DFT results

We ran r²SCAN on a (110)-oriented surface of Sc3Hf2Si4 (space group P41212) (Sc5Si4 termination above 2 Si) and found that its azimuthally averaged tensile surface stress is 1.0 N/m.
When tellurium on the cadmium site in ordered Mg0.75Cd0.25Te (space group P-43m) (in the growth that favours it most) is calculated with r2SCAN+rVV10 with HSE06 band edges, the charge-state +3 formation energy (EF at the VB maximum) is 1.39 eV, the charge-state +2 formation energy (EF at the VB maximum) is 0.45 eV, the charge-state +1 formation energy (EF at the VB maximum) is 0.84 eV, the charge-state 0 formation energy (EF at the VB maximum) is 1.66 eV, the charge-state -1 formation energy (EF at the VB maximum) is 3.60 eV and the charge-state -2 formation energy (EF at the VB maximum) is 5.57 eV.
We ran r2SCAN with HSE06 band edges on F on O's site in LiNbO2 (space group P63/mmc) (in the growth that favours it most) (remark: further charges may be stable) and found that its defect formation energy with EF halfway between the VBM and CBM is 2.19 eV.
We ran r²SCAN on a (010)-oriented surface of KNp(SO4)2 (space group P-1) (O termination above O and K) and found that its calculated surface bandgap Eg is 2.10 eV.
When Lu on Hf's site next to N on O's site in monoclinic HfO2 (space group P21/c) is calculated with HSE (remark: the host may rearrange around Lu_Hf–N_O(+5); Lu_Hf–N_O(+5) may not be converged), the μ_spin(q = +5) is 1 μ_B.
We ran r2SCAN+rVV10 on electron self-trapping in B1 RbH (remark: no self-trapped carrier was found) and found that its trapping energy is 0.00 eV.
When interstitial Ba in Ba2VN3 (space group Cmce) is calculated with r2SCAN with HSE06 band edges (remark: further charges may be stable), the unpaired electron number in the q = +2 state is 0.00 and the unpaired electron number in the q = +1 state is 1.
When BaCaSbI (space group R-3m) is calculated with r2SCAN+rVV10, the calculated monolayer bandgap Eg is 2.16 eV, the calculated smallest direct gap of the isolated layer is 2.23 eV and the calculated SOC-included band gap Eg of the monolayer is 2.00 eV.